Compound & Space group & Case & Method & Remark & Result \\
\hline
AgCuPdSn & R3m & P = 3 GPa & PBEsol+D3(BJ) & - & calculated E$_{gap}$ 0.00 eV \\
titanium orthosilicate & P2$_1$/c & - & PBEsol & - & volumetric mass density 4.278 g/cm3; mean nearest-neighbor separation 1.802 Å; lattice parameter along the a axis 5.219 Å; lattice constant b 4.387 Å; length of lattice vector c 5.162 Å; lattice parameter β (conventional cell) 113.2 deg \\
gallium(II) sulfide & - & 2D form, -1.5% in-plane biaxial strain & PBEsol & doubtful; without LO-TO splitting & ω$_{max}$(Γ) 374 cm⁻¹ \\
NaGe2N3 & Cmc21 & -2.25% uniaxial strain along [010], other dimensions held & optB88-vdW & - & calculated E$_{gap}$ 2.54 eV \\
InAl$_2$BP$_4$ & P3m1 & uniaxial [0001] strain of +1.5% & PET-OMAD-S (machine-learned potential) & without LO-TO splitting & ω$_{max}$(Γ) 661 cm⁻¹ \\
W2S3Se & P2/m & - & MACE-MPA-0+D3(BJ) (machine-learned potential) & - & energy difference ΔE with respect to the Pmm2 ordered configuration -4.304 meV/atom \\
NbSiC$_2$ & P3m1 & uniaxial [11$\bar{2}$0] strain of -2% & PBEsol & - & cell volume per atom 11.9 Å^3/atom \\
AlTaS$_4$ & Cmmm & - & revPBE & - & electronic DOS in a window of about ±0.2 eV centered on the Fermi energy 0.156 states/eV per atom \\